Task: estimate the HSE06 result for a defect pair of chlorine substituting for oxygen and an oxygen interstitial in alpha-aluminum(III) oxide (space group No. 167) (charge 0, spin 1/2, about C1 symmetry, nucleus: Al with 7 O at 1.87 to 2.18 Å, 1.95 Å from the atom with the most spin) (remark: this charge is never the stable one).
Answer: e²qQ/h of ²⁷Al 2.89 MHz, quadrupolar asymmetry parameter η<sub>Q</sub> 0.41, Voronoi spin population of the atom -0.008 electrons, s-orbital spin population in the atom's PAW sphere -0.003 electrons, PAW-sphere p spin population of the atom -0.004 electrons and integrated d spin density inside the atomic PAW sphere -0.001 electrons

Task: estimate the r²SCAN on HSE06 geometries result for a defect pair of oxygen substituting for nitrogen and yttrium substituting for aluminum in wurtzite aluminium nitride (space group No. 186) (charge 0, spin 1/2, about C1 symmetry, nucleus: Al with 4 N at 1.85 to 1.90 Å, 5.37 Å from the atom with the most spin) (remark: this charge is never the stable one).
Answer: e²qQ/h of ²⁷Al -2.22 MHz and Voronoi spin population of the atom 0.005 electrons